dinickel silicide (space group Pnma), one Ar atom captured by the Ni monovacancy, minimum-energy V_Ni site, local environment of Ar: 10 Ni, 6 Si
functional: DFT-r2SCAN
remark: rough, from a coarse k-mesh
defect relaxation volume: 15.0 Å³

α-alumina (space group R-3c), nearest-neighbor V_Al–Ge_Al pair, charge-state-specific ground-state geometry
functional: DFT-r2SCAN
remark: not checked against measurements
V_rel (q = -2, E_F = VBM): 4.8 Å³
Ω_rel for q = -2 with E_F at the conduction-band minimum: -11.1 Å³
strain derivative of the defect formation energy, dE_f/dε, for biaxial tension in the (001) plane, q = -2, E_F at the VBM: -220 meV/%
rate of change of formation energy with axial tensile strain, stress applied along [100] only, charge -2, electron chemical potential at the valence band maximum: -78 meV/%

β-Ga2O3 (space group C2/m), Be on Ga's site next to interstitial H, in its lowest form at each charge
functional: DD-r2SCAN
remark: not checked against measurements
V_rel (q = +1, E_F = VBM): -3.7 Å³
Ω_rel for q = +1 with E_F at the conduction-band minimum: 3.5 Å³

zinc blende ZnTe, V_Te, charge-state-specific ground-state geometry
functional: DFT-HSE06
remark: not checked against measurements
relaxation volume of the defect with charge 0: -12.8 Å³
(dE_f/dε_∥)_min over orientations, (001) biaxial strain, tension positive, q = 0: 15 meV/%
(dE_f/dε_∥)_max over orientations, (001) biaxial strain, tension positive, q = 0: 75 meV/%
lowest slope of formation energy vs. tensile strain among defect orientations, uniaxial stress along [110], charge 0: -1 meV/%
dE_f/dε for uniaxial stress ∥ [110] (ε > 0 in tension, q = 0, max. over orientations): 75 meV/%

baddeleyite-type hafnium oxide, nearest-neighbor S_O–C_O pair, charge-state-specific ground-state geometry
functional: DD-r2SCAN
remark: not checked against measurements
relaxation volume of the defect with charge 0: 6.2 Å³
dE_f/dε for biaxial strain in the (001) plane, tension positive, q = 0: -231 meV/%
slope of defect formation energy vs. axial tensile strain, uniaxial stress in the [100] direction, q = 0: -18 meV/%

4H-SiC (space group P63mc), Be on Si's site next to Be on Si's site, in its lowest form at each charge
functional: DFT-HSE06
remark: not checked against measurements
relaxation volume of the defect with charge 0: -0.5 Å³
dE_f/dε for biaxial strain in the (001) plane, tension positive, q = 0: 89 meV/%
lowest slope of formation energy vs. tensile strain among defect orientations, uniaxial stress along [100], charge 0: 4 meV/%
dE_f/dε for uniaxial stress ∥ [100] (ε > 0 in tension, q = 0, max. over orientations): 65 meV/%

diamond-cubic Ge (space group Fd-3m), S on Ge's site, in its lowest form at each charge
functional: DD-r2SCAN
V_rel (q = +1, E_F = VBM): 5.8 Å³
Ω_rel for q = +1 with E_F at the conduction-band minimum: 13.5 Å³
strain derivative of the defect formation energy, dE_f/dε, for biaxial tension in the (001) plane, q = +1, E_F at the VBM: -35 meV/%
rate of change of formation energy with axial tensile strain, stress applied along [110] only, charge +1, electron chemical potential at the valence band maximum: -17 meV/%

ordered Hf0.5Zr0.5O2 (space group Pc), nearest-neighbor Si_Hf–Mg_Hf pair, ordered alloy, lowest-energy configuration for each charge state
functional: DFT-HSE06
remark: not checked against measurements
V_rel (q = -2, E_F = VBM): 7.3 Å³
Ω_rel for q = -2 with E_F at the conduction-band minimum: 3.8 Å³
strain derivative of the defect formation energy, dE_f/dε, for biaxial tension in the (001) plane, q = -2, E_F at the VBM: -151 meV/%
rate of change of formation energy with axial tensile strain, stress applied along [100] only, charge -2, electron chemical potential at the valence band maximum: -32 meV/%

quartz (silica) (space group P3_221), nearest-neighbor Sn_Si–B_Si pair, charge-state-specific ground-state geometry
functional: DD-r2SCAN
remark: not checked against measurements
V_rel (q = -1, E_F = VBM): -1.2 Å³
Ω_rel for q = -1 with E_F at the conduction-band minimum: -21.9 Å³
strain derivative of the defect formation energy, dE_f/dε, for biaxial tension in the (001) plane, q = -1, E_F at the VBM: -10 meV/%
minimum ∂E_form/∂ε over orientations, uniaxial tension along [100] with lateral relaxation, charge state -1, Fermi level at E_v: -34 meV/%
max. dE_f/dε over orientations (uniaxial stress ∥ [100], tensile ε > 0, q = -1, E_F = E_VBM): 42 meV/%

zinc blende ZnSe (space group F-43m), Ge_Zn, charge-state-specific ground-state geometry
functional: DD-r2SCAN
remark: not checked against measurements
relaxation volume of the defect with charge 0: 15.7 Å³
dE_f/dε for biaxial strain in the (001) plane, tension positive, q = 0: -54 meV/%
slope of defect formation energy vs. axial tensile strain, uniaxial stress in the [110] direction, q = 0: -27 meV/%

hexagonal lanthanum oxide (space group P-3m1), Co_i, at the global minimum of its migration energy profile
functional: DFT-r2SCAN
remark: not checked against measurements
V_rel (q = +1, E_F = VBM): 6.8 Å³
Ω_rel for q = +1 with E_F at the conduction-band minimum: 7.1 Å³

monoclinic ZrO2 (space group P21/c), N on O's site next to Sc on Zr's site, in its lowest form at each charge
functional: DFT-r2SCAN
remark: not checked against measurements
V_rel (q = +1, E_F = VBM): 2.1 Å³
Ω_rel for q = +1 with E_F at the conduction-band minimum: 2.2 Å³

cubic diamond (carbon), nearest-neighbor Be_C–B_C pair, charge-state-specific ground-state geometry
functional: DD-r2SCAN
remark: the pair may not be bound
V_rel (q = -2, E_F = VBM): 5.9 Å³
Ω_rel for q = -2 with E_F at the conduction-band minimum: 4.2 Å³
strain derivative of the defect formation energy, dE_f/dε, for biaxial tension in the (001) plane, q = -2, E_F at the VBM: -308 meV/%
minimum ∂E_form/∂ε over orientations, uniaxial tension along [110] with lateral relaxation, charge state -2, Fermi level at E_v: -187 meV/%
max. dE_f/dε over orientations (uniaxial stress ∥ [110], tensile ε > 0, q = -2, E_F = E_VBM): -118 meV/%

zinc blende gallium phosphide, nearest-neighbor H_i–S_P pair, charge-state-specific ground-state geometry
functional: DFT-r2SCAN
remark: not checked against measurements
relaxation volume of the defect with charge 0: 6.3 Å³
dE_f/dε for biaxial strain in the (001) plane, tension positive, q = 0: -40 meV/%
lowest slope of formation energy vs. tensile strain among defect orientations, uniaxial stress along [110], charge 0: -27 meV/%
dE_f/dε for uniaxial stress ∥ [110] (ε > 0 in tension, q = 0, max. over orientations): -11 meV/%

cubic indium phosphide (space group F-43m), Ga_P, charge-state-specific ground-state geometry
functional: DFT-r2SCAN
remark: the same atoms are lower as another defect; the spin is unsure
V_rel (q = +1, E_F = VBM): 11.6 Å³
Ω_rel for q = +1 with E_F at the conduction-band minimum: 25.2 Å³
strain derivative of the defect formation energy, dE_f/dε, for biaxial tension in the (001) plane, q = +1, E_F at the VBM: -45 meV/%
rate of change of formation energy with axial tensile strain, stress applied along [110] only, charge +1, electron chemical potential at the valence band maximum: -22 meV/%

cubic yttrium oxide, nearest-neighbor V_Y–Sc_Y pair, at the global minimum of its migration energy profile
functional: DFT-HSE06
remark: a rival form or path lies close; not checked against measurements
V_rel (q = -3, E_F = VBM): 6.5 Å³
Ω_rel for q = -3 with E_F at the conduction-band minimum: -7.5 Å³

wurtzite AlN (space group P63mc), Be on Al's site next to Hf on Al's site, in its lowest form at each charge
functional: DFT-HSE06
remark: not checked against measurements
V_rel (q = +1, E_F = VBM): 6.2 Å³
Ω_rel for q = +1 with E_F at the conduction-band minimum: 13.2 Å³
strain derivative of the defect formation energy, dE_f/dε, for biaxial tension in the (001) plane, q = +1, E_F at the VBM: -32 meV/%
minimum ∂E_form/∂ε over orientations, uniaxial tension along [100] with lateral relaxation, charge state +1, Fermi level at E_v: -14 meV/%
max. dE_f/dε over orientations (uniaxial stress ∥ [100], tensile ε > 0, q = +1, E_F = E_VBM): -9 meV/%

wurtzite gallium nitride (space group P6_3mc), nearest-neighbor V_Ga–F_N pair, charge-state-specific ground-state geometry
functional: DFT-r2SCAN
remark: not checked against measurements
relaxation volume of the defect with charge 0: 4.0 Å³
dE_f/dε for biaxial strain in the (001) plane, tension positive, q = 0: -73 meV/%
lowest slope of formation energy vs. tensile strain among defect orientations, uniaxial stress along [100], charge 0: -38 meV/%
dE_f/dε for uniaxial stress ∥ [100] (ε > 0 in tension, q = 0, max. over orientations): -3 meV/%